Computed values

According to r²SCAN, La2CoPtO6 (P21/c) has an atomic volume of 12.6 A^3/atom.
At the PET-MAD-S 1.6 (machine-learned potential) level, Nb<sub>6</sub>Mo<sub>5</sub>Al (Immm, No. 71) shows an atomic volume of 16.8 A^3/atom.
According to GGA-PBEsol, Ti<sub>4</sub>Ag<sub>3</sub>Au<sub>3</sub> (Cmmm, No. 65) has an atomic volume of 16.5 A^3/atom.
At the PBEsol+DMFT level, gold substituting for platinum (Au<sub>Pt</sub>) in HfCoPt<sub>2</sub> (P4/mmm, No. 123) (12.5% Au) shows a largest long-lived d-shell local moment in the paramagnetic state of 0.446 Bohr magnetons and a max. instantaneous d moment of 1.463 Bohr magnetons.
According to GGA-PBEsol, Sr2HfBiO6 (C2/m) (remark: doubtful: the average over energy may be far from the value at the Fermi level itself, and can even change the other way) has a DOS within ~0.4 eV of E<sub>F</sub> of 0.209 states/eV per atom.
According to r²SCAN, zinc substituting for manganese (Zn<sub>Mn</sub>) (site 1 of 2) in Mn<sub>2</sub>FeCoN<sub>4</sub> (I-4, No. 82) (1 in 8) has a DOS within ~0.4 eV of E<sub>F</sub> of 0.612 states/eV per atom.
According to GGA-PBEsol, Y<sub>2</sub>CuAgSe<sub>4</sub> (Pm, No. 6) (remark: doubtful) has a total (electronic + ionic) dielectric constant of 17.0.
At the r²SCAN level, the (11-20) surface of AgCu6 (R-3) (3.4 Å film) shows a surface formation energy of 1.60 J/m2.
At the optPBE-vdW level, the NbSn<sub>2</sub> (101) surface (I4/mcm, No. 140) (8.6 Å film) shows a vacuum work function of 4.45 eV.
At the GGA-PBEsol level, manganese substituting for platinum (Mn<sub>Pt</sub>) in PtAuCuIn (I-4m2, No. 119) (1 in 8) shows a DOS within ~0.4 eV of E<sub>F</sub> of 0.338 states/eV per atom, a spin polarization ratio near the Fermi energy of -9.51 %, a total magnetic moment per cell of 3.156 Bohr magnetons and a largest local magnetic moment (spin contribution) of 3.453 Bohr magnetons.
At the MVS level, the CdZn<sub>2</sub>S<sub>2</sub>Se (11-20) surface (R3m, No. 160) (5.9 Å film) shows an electron affinity χ of 3.26 eV.
At the GGA-PBEsol level, Mg<sub>3</sub>La<sub>3</sub>PdIn<sub>2</sub> (P-62m, No. 189) shows a bulk modulus B of 53 GPa.